First-principles data

| Formula | Space group | Method | Result |
|---|---|---|---|
| Sr2CuAu3Sn4 | P-4m2 | r2SCAN | average Bader volume of Sr 20.2 Å^3; average Bader volume of Cu 18.5 Å^3; average Bader volume of Au 28.6 Å^3; average Bader volume of Sn 25.0 Å^3 |
| Mg3O(OH)4 | P-3m1 | r2SCAN+rVV10 | average Bader volume of Mg 4.6 Å^3; average Bader volume of O 15.1 Å^3; average Bader volume of H 2.1 Å^3 |
| tetragonal CuNi₆Ti | P4/mmm | r2SCAN | average Bader volume of Ti 8.7 Å^3; average Bader volume of Ni 11.5 Å^3; average Bader volume of Cu 10.6 Å^3 |
| orthorhombic SSe₂Ta | Cmcm | r2SCAN+rVV10 | average Bader volume of Ta 12.3 Å^3; average Bader volume of Se 23.9 Å^3; average Bader volume of S 23.1 Å^3 |
| orthorhombic CoIr₂Ni₅ | Pbam | r2SCAN | average Bader volume of Co 9.8 Å^3; average Bader volume of Ni 10.2 Å^3; average Bader volume of Ir 16.3 Å^3 |
| monoclinic K₂CoF₄ (potassium tetrafluorocobaltate(II)) | C2/m | r2SCAN+U | average Bader volume of K 19.1 Å^3; average Bader volume of Co 8.8 Å^3; average Bader volume of F 15.0 Å^3 |
| cubic Ba₂FeInO₆ | Fm3̄m | r2SCAN+U | average Bader volume of Ba 21.0 Å^3; average Bader volume of Fe 6.5 Å^3; average Bader volume of In 10.9 Å^3; average Bader volume of O 12.3 Å^3 |
| triclinic Br₄MnTl | P1̄ | r2SCAN+U+rVV10 | average Bader volume of Tl 32.9 Å^3; average Bader volume of Mn 11.1 Å^3; average Bader volume of Br 34.1 Å^3 |